Simulation summary

RhPb2 (Fm-3m) by r²SCAN -> bulk modulus 85 GPa